DFT results

We ran r2SCAN+D3(BJ) on InGa5TeSe5 [Cm] and found that its ΔHf is -0.6 eV per atom.

We ran r2SCAN on Mg2Zn4S5Se [P1] and found that its ΔHf is -1.2 eV per atom.

When tetragonal Ag1 Ba1 F1 Se1 [P4/nmm] is calculated with PET-MAD-S 1.6 (machine-learned potential), the ΔHf is -2.3 eV per atom.

We ran r2SCAN+D3(BJ) on trigonal Hf3 Se5 Te3 Ti1 [P3m1] and found that its ΔHf is -1.3 eV per atom.

When TiTa2Si4Ge2 [P1] is calculated with PET-MAD-S 1.6 (machine-learned potential), the ΔHf is -0.4 eV per atom.

We ran SG4 on monoclinic In6 S2 Se3 Te1 [Cm] (remark: doubtful: it includes the strain energy of another functional's geometry) and found that its ΔHf is -0.4 eV per atom.

When monoclinic Hf2 Nb1 Si4 Ta3 W2 [Pm] is calculated with PBEsol, the ΔHf is -0.5 eV per atom.

We ran rev-vdW-DF2 on LuCuAs2 [P4/nmm] (remark: doubtful: it includes the strain energy of another functional's geometry) and found that its ΔHf is -0.8 eV per atom.

We ran BLYP on hexagonal Co1 S1 Se1 Ti3 Zr3 [P-6] (remark: doubtful: it includes the strain energy of another functional's geometry) and found that its ΔHf is -0.7 eV per atom.

We ran HSE06 on monoclinic K2 Sn3 Te5 [C2/m] and found that its ΔHf is -0.6 eV per atom.

We ran r2SCAN+D4 on triclinic F1 Se2 [P1] (remark: doubtful: it includes the strain energy of another functional's geometry) and found that its ΔHf is -0.7 eV per atom.

We ran r2SCAN on RbCdBiCl6 [P312] and found that its ΔHf is -1.5 eV per atom.

When V2Rh3 [Immm] is calculated with PET-OMAD-S (machine-learned potential), the ΔHf is -0.3 eV per atom.

When monoclinic Hf1 S2 Se2 Zr1 [Cm] is calculated with rev-vdW-DF2 (remark: doubtful: it includes the strain energy of another functional's geometry), the ΔHf is -1.6 eV per atom.

We ran vdW-DF3-opt2 on trigonal Be1 Hg2 Te3 [P3m1] and found that its ΔHf is -0.1 eV per atom.

When breyite (CaSiO3) [P-1] is calculated with r2SCAN, the ΔHf is -3.3 eV per atom. In experiments on CaSiO3 (P-1), the formation enthalpy is -1635 kJ/mol, or -3.389 eV/atom (triclinic).

When monoclinic Ir1 S4 Sn1 [P2/m] is calculated with LDA (remark: doubtful: it includes the strain energy of another functional's geometry), the ΔHf is -0.5 eV per atom.

When orthorhombic Ga1 In9 Sn2 [Pmmm] is calculated with r2SCAN (remark: doubtful: it includes the strain energy of another functional's geometry), the ΔHf is 0.1 eV per atom.

When orthorhombic Al1 La1 Mg1 Ni1 [Cmc2₁] is calculated with r2SCAN+rVV10, the ΔHf is -0.4 eV per atom.

When SrMg2In6 [Immm] is calculated with r2SCAN, the ΔHf is -0.2 eV per atom.

When orthorhombic Pb1 Rh6 Sn1 [Cmmm] is calculated with LDA (remark: doubtful: it includes the strain energy of another functional's geometry), the ΔHf is -0.1 eV per atom.

When cubic C1 Hf2 Ru6 [Fm-3m] is calculated with MS1 (remark: doubtful: it includes the strain energy of another functional's geometry), the ΔHf is -0.4 eV per atom.

When orthorhombic As1 Ir1 Te1 [Pmn2₁] is calculated with revTPSS (remark: doubtful: it includes the strain energy of another functional's geometry), the ΔHf is -0.4 eV per atom.

We ran SOGGA on orthorhombic Mo1 Rh5 Ru1 Ta1 [Amm2] and found that its ΔHf is -0.4 eV per atom.